Computed values

Task: estimate the r2SCAN result for cubic Co3Rh4In [Im-3m, no. 229].
Answer: magnetic moment 1.22 μB/atom

Q: What does r2SCAN+rVV10 give for trigonal LiNdSe2 [P3m1, no. 156] (remark: 4f levels left out)?
A: The calculated band gap is 2.40 eV.

Task: estimate the r2SCAN result for monoclinic V7Ni2Sb8 [Cm, no. 8].
Answer: magnetic moment 0.13 μB/atom

Q: What does PBE give for orthorhombic Ba3Hf4O11 [Cmmm, no. 65]?
A: The formation energy is -3.31 eV/atom.

Task: estimate the r2SCANh result for GdCdAlTiO6 [Pc].
Answer: calculated least direct gap 4.51 eV and density 6.88 g/cm³

Q: What does an optimally tuned hybrid (PBE-based, with a spin-orbit correction) give for LiSrAlF6 [F-43m]?
A: The calculated excess of the least direct gap over the band gap, by the optimally tuned hybrid is 0.00 eV.

Task: estimate the r2SCAN+U fit to orders, mean field result for double perovskite La2CoMnO6 [P21/c, no. 14].
Answer: mean-field Curie temperature by the fit to orders 380 K

Q: What does r2SCAN give for cubic La3Cu3As4 [I-43d, no. 220]?
A: The calculated least direct gap is 0.72 eV.

Task: estimate the PBE result for trigonal NaLiSiF6 [P-31c, no. 163].
Answer: magnetic moment 0.00 μB/atom

Task: estimate the PBE result for orthorhombic Ag2MgF4 [Pbam, no. 55].
Answer: magnetic moment 0.00 μB/atom

Q: What does r2SCAN give for rhombohedral ScAsO3 [R3m, no. 160]?
A: The formation energy is -2.54 eV/atom.

Q: What does PBE give for trigonal LiPdRhF6 [P-31c, no. 163]?
A: The density is 4.91 g/cm³, the energy above competing phases is -9 meV/atom and the cohesive energy is 3.73 eV/atom.